Computed values

| compound | space group | method | remark | formation energy [eV/atom] |
|---|---|---|---|---|
| Li3VO4 | P2/c | r²SCAN | - | -2.53 |
| Ti2MoCo6Al3 | P4/mmm, #123 | LDA | doubtful: it includes the strain energy of another functional's geometry | -0.51 |
| HfNb5WN7 | I4mm, #107 | PBEsol | - | -1.18 |
| Nb3Mn8Zn | P3m1 | PET-OMat-S (machine-learned potential) | - | -0.15 |
| Pb2NiF6 | P-3m1, #164 | HSE06 | - | -2.35 |
| ordered In0.5Al0.5S | Cm, #8 | MACE-MPA-0 (machine-learned potential) | - | -0.78 |
| Ti2Pd2Co2ZnAl | P-4m2, #115 | HSE06 | doubtful: it includes the strain energy of another functional's geometry | -0.47 |
| Fe6IrPtAl8 | I4/mmm, #139 | PET-OMat-S (machine-learned potential) | - | -0.50 |